Simulation summary

DFT-r2SCAN run on amorphous Ga2O3, Ga atom (bonded to 4 O; 3.77 Å from the defect) at an O vacancy holding one H (charge -1; as H on metal; the missing O was bonded to 3 Ga; nearest metals Ga at 1.3 Å, Ga at 1.8 Å, Ga at 2.5 Å, Ga at 3.0 Å and Ga at 3.1 Å) (remark: not checked against measurements; a learned potential made the glass; metals trap two of the electrons, and in HSE06 such forms are almost never as stable as charge +1; without the cell's charged background, about 0.2 eV higher per unit of positive charge; with the core hole its sign may differ) finished: initial-state Ga 1s core-level binding energy shift relative to the Ga average in the defect-free film = 0.53 eV, Ga 1s binding energy shift in the initial-state approximation, relative to the same atom without the defect = -0.14 eV